Computed values

GGA-PBEsol run on monoclinic Co2FePd2Pt in Cm (remark: doubtful: the cell and its end members may not have kept one structure) finished: formation energy referenced to the P3m1 phases of FeCo2Pd3 and FeCo2Pt3 = -10.18 meV atom⁻¹